Within r2SCAN ΔSCF, a substitutional Si impurity at the Hf site neighboring an O vacancy in monoclinic HfO<sub>2</sub> (#14) (charge -2, on the O site with 3 Hf at 2.04 to 2.14 Å, atom: O with 1 Si at 1.76 Å and 2 Hf at 2.05 to 2.17 Å, 1.8 Å from the defect) (remark: such values missed their lab check) is found to have an O 1s BE shift referenced to the same crystallographic site in the pristine host of -0.23 eV, an O 1s binding energy minus its site-averaged value in the defect-free lattice of -0.47 eV, an initial-state contribution to the O 1s core-level shift relative to the same site in the perfect crystal of -0.19 eV and a final-state contribution to the O 1s core-level shift relative to the same site in the perfect crystal of -0.04 eV.
Within r2SCAN ΔSCF on r2SCAN+rVV10 geometries, an O atom (in C3H7AlO; bonded to C and Al) of the adsorbed product of the step O-H* + O-AlMe(OiPr)* → (O)2Al(OiPr)* + CH4 (earlier: AlMe2(OiPr) monomer binds at O-H and loses Me as CH4) on hydroxylated (0001) surface of α-Al<sub>2</sub>O<sub>3</sub> with a bridging OH density of 15.3 nm⁻² (coverage 0.73 × 10¹⁴ cm⁻²) (remark: not checked against measurements; the product may have lower forms) is found to have an O 1s core-electron binding energy shift (ΔCEBE) from O bonded to both C and Al in an isolated (CH3)2AlOCH(CH3)2 molecule of -1.40 eV, an initial-state part of the O 1s shift (relative to O bonded to C and Al in gaseous AlMe2(OiPr)) of -0.82 eV and a final-state (screening) part of the O 1s shift (relative to O bonded to C and Al in gaseous AlMe2(OiPr)) of -0.58 eV.
Within HSE06 ΔSCF on r2SCAN geometries, an O atom (neighbours Ga at 1.82 Å (which has 4 O), Zn at 2.04 Å (5 O), In at 2.10 Å (5 O)) in amorphous InGaZnO4 (defect-free, quenched sample 5) (remark: not checked against measurements; a learned potential made the glass) is found to have an O 1s core-level binding energy shift relative to the O average in the defect-free film of -0.18 eV.
Within HSE06 ΔSCF, an O atom (bonded to 1 Ga at 1.87 Å and 2 In at 2.07 to 2.15 Å; 1.3 Å into the amorphous InGaZnO4 from the interface) in a stack of amorphous Al<sub>2</sub>O<sub>3</sub> film on amorphous InGaZnO<sub>4</sub> (remark: atoms' shifts narrowly missed their lab check; one small model of the interface) is found to have an O 1s CLS vs. mean BE inside a-InGaZnO<sub>4</sub> of -0.13 eV.